Calculated properties

gas-phase reaction HfF4(NH2Me) → HfF4 + MeNH2 by PBE0-D3(BJ) (remark: not checked against measurements) → ΔH_diss(298 K) of the bond 105.4 kJ mol⁻¹, entropy of reaction, ΔS_rxn (T = 298 K, P = 1 bar) 143 J/(mol K)
the gas-phase reaction HfPh4 → HfPh3 + Ph by ωB97M-V//PBE0-D3(BJ) (remark: not checked against measurements) → ΔH_diss(298 K) of the bond 386.8 kJ mol⁻¹, ΔG (298 K, 1 bar) 330 kJ mol⁻¹, ΔG (500 K, 1 bar) 288 kJ mol⁻¹, ΔG (700 K, 1 bar) 247 kJ mol⁻¹
gas-phase reaction SbCl2Br → SbCl2 + Br by r2SCAN-D4//PBE0-D3(BJ) → ΔH_diss(298 K) of the bond 277.0 kJ mol⁻¹
gas-phase reaction YCl2(NMe2) → YCl2 + NMe2 by CCSD(T)//PBE0-D3(BJ) (remark: not checked against measurements) → ΔH_diss(298 K) of the bond 374.0 kJ mol⁻¹
gas-phase reaction Zr(vinyl)Cl3 → ZrCl3 + vinyl by ωB97M-V//PBE0-D3(BJ) (remark: not checked against measurements) → ΔH_diss(298 K) of the bond 329.5 kJ mol⁻¹, ΔG (298 K, 1 bar) 280 kJ mol⁻¹, ΔG (500 K, 1 bar) 247 kJ mol⁻¹, ΔG (700 K, 1 bar) 214 kJ mol⁻¹
gas-phase reaction InH3(NHMe2) → InH3 + HNMe2 by ωB97M-V//PBE0-D3(BJ) (remark: this method missed its lab check) → ΔH_diss(298 K) of the bond 88.5 kJ mol⁻¹, ΔG (298 K, 1 bar) 48 kJ mol⁻¹, ΔG (500 K, 1 bar) 19 kJ mol⁻¹, ΔG (700 K, 1 bar) -8 kJ mol⁻¹
gas-phase reaction TaF5(PH3) → TaF5 + PH3 by PBE0-D3(BJ) (remark: not checked against measurements) → ΔH_diss(298 K) of the bond 55.9 kJ mol⁻¹, entropy of reaction, ΔS_rxn (T = 298 K, P = 1 bar) 120 J/(mol K)
gas-phase reaction InMe2(acac) → InMe(acac) + Me, acac: acetylacetonato by CCSD(T)//PBE0-D3(BJ) (remark: not checked against measurements) → ΔH_diss(298 K) of the bond 276.5 kJ mol⁻¹
gas-phase reaction BMe2(OAc) → BMe2 + OAc by ωB97M-V//PBE0-D3(BJ) (remark: not checked against measurements) → ΔH_diss(298 K) of the bond 570.1 kJ mol⁻¹, ΔG (298 K, 1 bar) 508 kJ mol⁻¹, ΔG (500 K, 1 bar) 465 kJ mol⁻¹, ΔG (700 K, 1 bar) 424 kJ mol⁻¹
gas-phase reaction ZnMeI → ZnMe + I by CCSD(T)//PBE0-D3(BJ) → ΔH_diss(298 K) of the bond 343.2 kJ mol⁻¹
gas-phase reaction Ti(SiMe3)Cl3 → TiCl3 + SiMe3 by ωB97M(2)//PBE0-D3(BJ) (remark: not checked against measurements) → ΔH_diss(298 K) of the bond 192.4 kJ mol⁻¹
gas-phase reaction GaCl(NMe2)2 → GaCl(NMe2) + NMe2 by CCSD(T)//PBE0-D3(BJ) (remark: not checked against measurements) → ΔH_diss(298 K) of the bond 316.1 kJ mol⁻¹
gas-phase reaction TiCl3(OH) → TiCl3 + OH by r2SCAN-D4//PBE0-D3(BJ) (remark: not checked against measurements) → ΔH_diss(298 K) of the bond 444.2 kJ mol⁻¹
gas-phase reaction ZnClI → ZnCl + I by PBE0-D3(BJ) → ΔH_diss(298 K) of the bond 310.3 kJ mol⁻¹, entropy of reaction, ΔS_rxn (T = 298 K, P = 1 bar) 127 J/(mol K)
gas-phase reaction MgCp2(CO) → MgCp2 + CO by CCSD(T)//PBE0-D3(BJ) (remark: not checked against measurements; a ligand is only loosely held) → ΔH_diss(298 K) of the bond 5.0 kJ mol⁻¹
gas-phase reaction SnCl3(OSiMe3) → SnCl3 + OSiMe3 by CCSD(T)//PBE0-D3(BJ) (remark: not checked against measurements) → ΔH_diss(298 K) of the bond 392.3 kJ mol⁻¹